Calculated properties

crystal; space group; theory; DOS within ~0.4 eV of EF [states/eV per atom]
MoReS3Se; Pm; r2SCAN+rVV10; 0.412